Crystal & Space group & Theory & Hill shear modulus [GPa] & E_VRH [GPa] & Γ-point frequency of the computational cell's topmost phonon branch [1/cm] & Enthalpy of mixing ΔH_mix from the Immm end members Sc6Ir5 and Sc6Ru5 [meV atom⁻¹] & νH & Longitudinal wave velocity of the polycrystalline aggregate [km/s] \\
\hline
Ir4 Ru1 Sc6 & Immm & MACE-MPA-0 (machine-learned potential) & 60.19 & 157.8 & 283.4 & -15.48 & 0.310 & 4.793 \\